Simulation summary

Task: estimate the binary-encounter-Bethe (BEB) theory on Hartree-Fock orbitals with an ωB97M-V threshold result for gaseous RhH2Cl (name: chlorodihydridorhodium) (remark: not checked against measurements; Hartree-Fock's electronic state may differ from DFT's; a species has a lower, rearranged form).
Answer: total ionization cross section at an incident electron energy of 10 eV 0.113 Å², total ionization cross section at an incident electron energy of 12 eV 0.657 Å², total ionization cross section at an incident electron energy of 15 eV 1.81 Å², total ionization cross section at an incident electron energy of 20 eV 4.14 Å², total ionization cross section at an incident electron energy of 30 eV 7.03 Å² and total ionization cross section at an incident electron energy of 50 eV 9.28 Å²

Task: estimate the binary-encounter-Bethe (BEB) theory on Hartree-Fock orbitals with an ωB97M-V threshold result for gaseous Mo(OH)3 (name: trihydroxomolybdenum) (remark: not checked against measurements; Hartree-Fock's electronic state may differ from DFT's).
Answer: total ionization cross section at an incident electron energy of 10 eV 0.126 Å², total ionization cross section at an incident electron energy of 12 eV 0.357 Å², total ionization cross section at an incident electron energy of 15 eV 1.05 Å², total ionization cross section at an incident electron energy of 20 eV 2.94 Å², total ionization cross section at an incident electron energy of 30 eV 5.92 Å² and total ionization cross section at an incident electron energy of 50 eV 8.63 Å²

Q: What does binary-encounter-Bethe (BEB) theory on Hartree-Fock orbitals with an ωB97M-V threshold give for gaseous ZrCl3(dmp) (name: trichloro(3-dimethylaminopropyl)zirconium) (remark: not checked against measurements; Hartree-Fock's electronic state may differ from DFT's)?
A: The total ionization cross section at an incident electron energy of 10 eV is 0.128 Å², the total ionization cross section at an incident electron energy of 12 eV is 0.499 Å², the total ionization cross section at an incident electron energy of 15 eV is 3.07 Å², the total ionization cross section at an incident electron energy of 20 eV is 9.24 Å², the total ionization cross section at an incident electron energy of 30 eV is 18.1 Å² and the total ionization cross section at an incident electron energy of 50 eV is 25.7 Å².

Q: What does binary-encounter-Bethe (BEB) theory on Hartree-Fock orbitals with an ωB97M-V threshold give for gaseous GeMeBr (name: bromo(methyl)germanium) (remark: not checked against measurements)?
A: The total ionization cross section at an incident electron energy of 10 eV is 0.233 Å², the total ionization cross section at an incident electron energy of 12 eV is 0.925 Å², the total ionization cross section at an incident electron energy of 15 eV is 2.61 Å², the total ionization cross section at an incident electron energy of 20 eV is 5.29 Å², the total ionization cross section at an incident electron energy of 30 eV is 8.56 Å² and the total ionization cross section at an incident electron energy of 50 eV is 10.7 Å².

Q: What does binary-encounter-Bethe (BEB) theory on Hartree-Fock orbitals with an ωB97M-V threshold give for gaseous RuH2(PF3)3 (name: dihydridotris(trifluorophosphine)ruthenium) (remark: not checked against measurements; Hartree-Fock's electronic state may differ from DFT's)?
A: The total ionization cross section at an incident electron energy of 10 eV is 0.0292 Å², the total ionization cross section at an incident electron energy of 12 eV is 0.264 Å², the total ionization cross section at an incident electron energy of 15 eV is 1.27 Å², the total ionization cross section at an incident electron energy of 20 eV is 3.48 Å², the total ionization cross section at an incident electron energy of 30 eV is 9.39 Å² and the total ionization cross section at an incident electron energy of 50 eV is 16.0 Å².

Q: What does binary-encounter-Bethe (BEB) theory on Hartree-Fock orbitals with an ωB97M-V threshold give for gaseous Si(NCO)3 (name: tris(isocyanato)silicon) (remark: not checked against measurements)?
A: The total ionization cross section at an incident electron energy of 10 eV is 0.139 Å², the total ionization cross section at an incident electron energy of 12 eV is 0.329 Å², the total ionization cross section at an incident electron energy of 15 eV is 1.10 Å², the total ionization cross section at an incident electron energy of 20 eV is 3.12 Å², the total ionization cross section at an incident electron energy of 30 eV is 7.50 Å² and the total ionization cross section at an incident electron energy of 50 eV is 11.9 Å².

Task: estimate the binary-encounter-Bethe (BEB) theory on Hartree-Fock orbitals with an ωB97M-V threshold result for gaseous RhH(PF3) (name: hydrido(trifluorophosphine)rhodium) (remark: not checked against measurements; Hartree-Fock's electronic state may differ from DFT's).
Answer: total ionization cross section at an incident electron energy of 10 eV 0.246 Å², total ionization cross section at an incident electron energy of 12 eV 0.708 Å², total ionization cross section at an incident electron energy of 15 eV 1.79 Å², total ionization cross section at an incident electron energy of 20 eV 3.61 Å², total ionization cross section at an incident electron energy of 30 eV 6.89 Å² and total ionization cross section at an incident electron energy of 50 eV 10.0 Å²

Task: estimate the binary-encounter-Bethe (BEB) theory on Hartree-Fock orbitals with an ωB97M-V threshold result for gaseous GaBrI (name: bromoiodogallium) (remark: not checked against measurements).
Answer: total ionization cross section at an incident electron energy of 10 eV 0.183 Å², total ionization cross section at an incident electron energy of 12 eV 1.02 Å², total ionization cross section at an incident electron energy of 15 eV 3.34 Å², total ionization cross section at an incident electron energy of 20 eV 6.52 Å², total ionization cross section at an incident electron energy of 30 eV 9.95 Å² and total ionization cross section at an incident electron energy of 50 eV 12.0 Å²

Task: estimate the binary-encounter-Bethe (BEB) theory on Hartree-Fock orbitals with an ωB97M-V threshold result for gaseous GeH(CF3) (name: hydrido(trifluoromethyl)germanium) (remark: not checked against measurements).
Answer: total ionization cross section at an incident electron energy of 10 eV 0.00168 Å², total ionization cross section at an incident electron energy of 12 eV 0.350 Å², total ionization cross section at an incident electron energy of 15 eV 0.995 Å², total ionization cross section at an incident electron energy of 20 eV 2.08 Å², total ionization cross section at an incident electron energy of 30 eV 4.41 Å² and total ionization cross section at an incident electron energy of 50 eV 6.69 Å²

Task: estimate the binary-encounter-Bethe (BEB) theory on Hartree-Fock orbitals with an ωB97M-V threshold result for gaseous GeCl3(NHtBu) (name: (tert-butylamino)trichlorogermane) (remark: not checked against measurements).
Answer: total ionization cross section at an incident electron energy of 10 eV 0.0706 Å², total ionization cross section at an incident electron energy of 12 eV 0.333 Å², total ionization cross section at an incident electron energy of 15 eV 2.04 Å², total ionization cross section at an incident electron energy of 20 eV 7.44 Å², total ionization cross section at an incident electron energy of 30 eV 15.4 Å² and total ionization cross section at an incident electron energy of 50 eV 22.2 Å²

Task: estimate the binary-encounter-Bethe (BEB) theory on Hartree-Fock orbitals with an ωB97M-V threshold result for gaseous HfF3 (name: hafnium trifluoride) (remark: not checked against measurements; Hartree-Fock's electronic state may differ from DFT's).
Answer: total ionization cross section at an incident electron energy of 10 eV 0.206 Å², total ionization cross section at an incident electron energy of 12 eV 0.441 Å², total ionization cross section at an incident electron energy of 15 eV 0.722 Å², total ionization cross section at an incident electron energy of 20 eV 1.45 Å², total ionization cross section at an incident electron energy of 30 eV 3.33 Å² and total ionization cross section at an incident electron energy of 50 eV 5.20 Å²

Task: estimate the binary-encounter-Bethe (BEB) theory on Hartree-Fock orbitals with an ωB97M-V threshold result for gaseous TeI3 (name: tellurium triiodide) (remark: not checked against measurements).
Answer: total ionization cross section at an incident electron energy of 10 eV 0.436 Å², total ionization cross section at an incident electron energy of 12 eV 2.53 Å², total ionization cross section at an incident electron energy of 15 eV 6.56 Å², total ionization cross section at an incident electron energy of 20 eV 11.9 Å², total ionization cross section at an incident electron energy of 30 eV 17.5 Å² and total ionization cross section at an incident electron energy of 50 eV 20.4 Å²

Q: What does binary-encounter-Bethe (BEB) theory on Hartree-Fock orbitals with an ωB97M-V threshold give for gaseous WH2F2 (name: difluorodihydridotungsten) (remark: not checked against measurements; Hartree-Fock's electronic state may differ from DFT's; a ground state's spin is unsure)?
A: The total ionization cross section at an incident electron energy of 10 eV is 0.0647 Å², the total ionization cross section at an incident electron energy of 12 eV is 0.197 Å², the total ionization cross section at an incident electron energy of 15 eV is 0.683 Å², the total ionization cross section at an incident electron energy of 20 eV is 1.93 Å², the total ionization cross section at an incident electron energy of 30 eV is 4.21 Å² and the total ionization cross section at an incident electron energy of 50 eV is 6.19 Å².

Task: estimate the binary-encounter-Bethe (BEB) theory on Hartree-Fock orbitals with an ωB97M-V threshold result for gaseous GeCp(OH) (name: (cyclopentadienyl)(hydroxo)germanium) (remark: not checked against measurements).
Answer: total ionization cross section at an incident electron energy of 10 eV 0.536 Å², total ionization cross section at an incident electron energy of 12 eV 1.65 Å², total ionization cross section at an incident electron energy of 15 eV 3.24 Å², total ionization cross section at an incident electron energy of 20 eV 6.48 Å², total ionization cross section at an incident electron energy of 30 eV 11.3 Å² and total ionization cross section at an incident electron energy of 50 eV 15.3 Å²

Task: estimate the binary-encounter-Bethe (BEB) theory on Hartree-Fock orbitals with an ωB97M-V threshold result for gaseous GaMe2(OPh) (name: dimethyl(phenoxo)gallium) (remark: not checked against measurements).
Answer: total ionization cross section at an incident electron energy of 10 eV 0.617 Å², total ionization cross section at an incident electron energy of 12 eV 1.51 Å², total ionization cross section at an incident electron energy of 15 eV 3.37 Å², total ionization cross section at an incident electron energy of 20 eV 8.01 Å², total ionization cross section at an incident electron energy of 30 eV 14.9 Å² and total ionization cross section at an incident electron energy of 50 eV 21.0 Å²

Q: What does binary-encounter-Bethe (BEB) theory on Hartree-Fock orbitals with an ωB97M-V threshold give for gaseous MoSF3 (name: trifluorosulfidomolybdenum) (remark: not checked against measurements; Hartree-Fock's electronic state may differ from DFT's)?
A: The total ionization cross section at an incident electron energy of 10 eV is 0.0658 Å², the total ionization cross section at an incident electron energy of 12 eV is 0.211 Å², the total ionization cross section at an incident electron energy of 15 eV is 0.714 Å², the total ionization cross section at an incident electron energy of 20 eV is 2.08 Å², the total ionization cross section at an incident electron energy of 30 eV is 5.00 Å² and the total ionization cross section at an incident electron energy of 50 eV is 7.85 Å².

Q: What does binary-encounter-Bethe (BEB) theory on Hartree-Fock orbitals with an ωB97M-V threshold give for gaseous SnH(NMe2) (name: (dimethylamido)hydridotin) (remark: not checked against measurements)?
A: The total ionization cross section at an incident electron energy of 10 eV is 0.601 Å², the total ionization cross section at an incident electron energy of 12 eV is 1.51 Å², the total ionization cross section at an incident electron energy of 15 eV is 2.99 Å², the total ionization cross section at an incident electron energy of 20 eV is 5.79 Å², the total ionization cross section at an incident electron energy of 30 eV is 9.56 Å² and the total ionization cross section at an incident electron energy of 50 eV is 12.2 Å².

Q: What does binary-encounter-Bethe (BEB) theory on Hartree-Fock orbitals with an ωB97M-V threshold give for gaseous MgCp(SMe) (name: (cyclopentadienyl)(methanethiolato)magnesium) (remark: not checked against measurements)?
A: The total ionization cross section at an incident electron energy of 10 eV is 0.805 Å², the total ionization cross section at an incident electron energy of 12 eV is 2.44 Å², the total ionization cross section at an incident electron energy of 15 eV is 4.77 Å², the total ionization cross section at an incident electron energy of 20 eV is 9.14 Å², the total ionization cross section at an incident electron energy of 30 eV is 15.2 Å² and the total ionization cross section at an incident electron energy of 50 eV is 19.6 Å².

Task: estimate the binary-encounter-Bethe (BEB) theory on Hartree-Fock orbitals with an ωB97M-V threshold result for gaseous CuH (name: copper monohydride) (remark: not checked against measurements; Hartree-Fock's electronic state may differ from DFT's).
Answer: total ionization cross section at an incident electron energy of 10 eV 0.0752 Å², total ionization cross section at an incident electron energy of 12 eV 0.333 Å², total ionization cross section at an incident electron energy of 15 eV 0.773 Å², total ionization cross section at an incident electron energy of 20 eV 1.55 Å², total ionization cross section at an incident electron energy of 30 eV 2.56 Å² and total ionization cross section at an incident electron energy of 50 eV 3.44 Å²

Q: What does binary-encounter-Bethe (BEB) theory on Hartree-Fock orbitals with an ωB97M-V threshold give for gaseous Sc(SiH3)Cl2 (name: dichloro(silyl)scandium) (remark: not checked against measurements; Hartree-Fock's electronic state may differ from DFT's)?
A: The total ionization cross section at an incident electron energy of 10 eV is 0.137 Å², the total ionization cross section at an incident electron energy of 12 eV is 0.559 Å², the total ionization cross section at an incident electron energy of 15 eV is 2.36 Å², the total ionization cross section at an incident electron energy of 20 eV is 6.06 Å², the total ionization cross section at an incident electron energy of 30 eV is 10.6 Å² and the total ionization cross section at an incident electron energy of 50 eV is 13.6 Å².

Q: What does binary-encounter-Bethe (BEB) theory on Hartree-Fock orbitals with an ωB97M-V threshold give for gaseous AlHI2 (name: hydridodiiodoaluminium) (remark: not checked against measurements)?
A: The total ionization cross section at an incident electron energy of 10 eV is 0.0609 Å², the total ionization cross section at an incident electron energy of 12 eV is 1.20 Å², the total ionization cross section at an incident electron energy of 15 eV is 3.95 Å², the total ionization cross section at an incident electron energy of 20 eV is 7.69 Å², the total ionization cross section at an incident electron energy of 30 eV is 11.6 Å² and the total ionization cross section at an incident electron energy of 50 eV is 13.7 Å².

Task: estimate the binary-encounter-Bethe (BEB) theory on Hartree-Fock orbitals with an ωB97M-V threshold result for gaseous ZnMe(SiH3) (name: methyl(silyl)zinc) (remark: not checked against measurements).
Answer: total ionization cross section at an incident electron energy of 10 eV 0.171 Å², total ionization cross section at an incident electron energy of 12 eV 0.616 Å², total ionization cross section at an incident electron energy of 15 eV 2.00 Å², total ionization cross section at an incident electron energy of 20 eV 4.53 Å², total ionization cross section at an incident electron energy of 30 eV 7.85 Å² and total ionization cross section at an incident electron energy of 50 eV 10.2 Å²

Task: estimate the binary-encounter-Bethe (BEB) theory on Hartree-Fock orbitals with an ωB97M-V threshold result for gaseous SH(NMe2) (name: (dimethylamido)hydridosulfur) (remark: not checked against measurements).
Answer: total ionization cross section at an incident electron energy of 10 eV 0.185 Å², total ionization cross section at an incident electron energy of 12 eV 0.781 Å², total ionization cross section at an incident electron energy of 15 eV 1.84 Å², total ionization cross section at an incident electron energy of 20 eV 4.27 Å², total ionization cross section at an incident electron energy of 30 eV 7.91 Å² and total ionization cross section at an incident electron energy of 50 eV 10.9 Å²

Task: estimate the binary-encounter-Bethe (BEB) theory on Hartree-Fock orbitals with an ωB97M-V threshold result for gaseous In(O)H (name: hydridooxoindium) (remark: not checked against measurements).
Answer: total ionization cross section at an incident electron energy of 10 eV 0.199 Å², total ionization cross section at an incident electron energy of 12 eV 0.736 Å², total ionization cross section at an incident electron energy of 15 eV 1.61 Å², total ionization cross section at an incident electron energy of 20 eV 3.01 Å², total ionization cross section at an incident electron energy of 30 eV 4.68 Å² and total ionization cross section at an incident electron energy of 50 eV 6.30 Å²